DFT results

- AuSnSb2 [I-42d, no. 122], neutral Sb vacancy, 32-atom host supercell: HSE06 density of states within about 0.4 eV of the Fermi level 0.436 states/eV per atom
- HfIr2Zn [Fm-3m, no. 225], Al at the Zn position, 1-in-8 replacement: rev-vdW-DF2 (remark: doubtful) density of states within about 0.4 eV of the Fermi level 0.420 states/eV per atom
- SnSi8C [Cm, no. 8], neutral Si vacancy (site 7 of 8), 30-atom host supercell: GFN1-xTB (tight binding) density of states within about 0.4 eV of the Fermi level 0.385 states/eV per atom
- TiNbV4 [F-43m, no. 216], Ta at the Nb position, 1-in-4 replacement: r²SCAN density of states within about 0.4 eV of the Fermi level 1.679 states/eV per atom
- RuAuZn2 [P4/mmm], neutral Zn vacancy, 32-atom cell: r²SCAN density of states within about 0.4 eV of the Fermi level 0.471 states/eV per atom
- A15 triniobium aluminide [Pm-3n, no. 223], Ti at the Nb position, 1-in-24 replacement: BEEF-vdW density of states within about 0.4 eV of the Fermi level 1.262 states/eV per atom
- CoNi2Au3Sn6 [C2/m], Pd substituting for Ni, 25% Pd: LDA density of states within about 0.4 eV of the Fermi level 0.507 states/eV per atom
- SrCa3Mg4 [P4/mmm, no. 123]: OFR2 density of states within about 0.4 eV of the Fermi level 0.845 states/eV per atom
- Pd5ZnSe [P4/mmm]: r²SCAN density of states within about 0.4 eV of the Fermi level 0.336 states/eV per atom
- Ga8As3Sb5 [Pm, no. 6], neutral Ga vacancy (site 5 of 8), 32-atom host supercell: GGA-PBEsol density of states within about 0.4 eV of the Fermi level 0.251 states/eV per atom
- Mg5Au3 [P63/mcm, no. 193]: r²SCAN (remark: doubtful) density of states within about 0.4 eV of the Fermi level 0.314 states/eV per atom
- Sr2Cu4ZnSi3 [C222, no. 21], Ga at the Si position (4-fold site), 1-in-9 replacement: r²SCAN density of states within about 0.4 eV of the Fermi level 0.383 states/eV per atom
- Cr2FeGaN [P4/mmm, no. 123]: HSE06 (remark: doubtful: the result may owe much to the strain of another method's geometry) density of states within about 0.4 eV of the Fermi level 0.312 states/eV per atom, spin polarisation near the Fermi level -28.60 %
- TiPdZn2 [F-43m, no. 216], Ag at the Pd position, 1-in-8 replacement: r²SCAN density of states within about 0.4 eV of the Fermi level 0.414 states/eV per atom
- LaZrTe3 [C2/m, no. 12], neutral Te vacancy (3-fold site), 30-atom host supercell: optPBE-vdW density of states within about 0.4 eV of the Fermi level 0.653 states/eV per atom
- Ti3Ta4NbC4 [P3m1, no. 156], W at the Nb position, 1-in-4 replacement: MS-B86bl density of states within about 0.4 eV of the Fermi level 0.607 states/eV per atom
- Y6As2Sb3Bi [P-1, no. 2], neutral antisite Bi on the Sb sublattice (site 1 of 2), 36-atom host supercell: HSE06 density of states within about 0.4 eV of the Fermi level 0.096 states/eV per atom
- tantalum carbosulfide, vanadium at the Ta position in a sheet, 1-in-14 replacement: r²SCAN density of states within about 0.4 eV of the Fermi level 0.261 states/eV per atom
- LaPd2Al3 [P6/mmm, no. 191], In at the Al position, dopant: In, 16.7%: rMS-RPBEl density of states within about 0.4 eV of the Fermi level 0.469 states/eV per atom
- Sr2Ca2SiGe3N4 [Pm, no. 6]: LDA density of states within about 0.4 eV of the Fermi level 0.189 states/eV per atom
- 6R-TaSe2 [R3m], Pd substituting for Ta (site 2 of 2), 1 in 8: HSE06+D3(BJ) density of states within about 0.4 eV of the Fermi level 0.250 states/eV per atom
- TaSn3S4Se4 [Pm, no. 6], Te at the Se position (site 1 of 3), 1-in-8 replacement: r²SCAN+D3(BJ) density of states within about 0.4 eV of the Fermi level 0.229 states/eV per atom
- Ti2RhPtGa2 [P-6m2, no. 187], Nb at the Ti position, dopant: Nb, 25%: N12 density of states within about 0.4 eV of the Fermi level 0.565 states/eV per atom
- Sc4Mo4Cr15Co [R3m]: AM05 density of states within about 0.4 eV of the Fermi level 0.976 states/eV per atom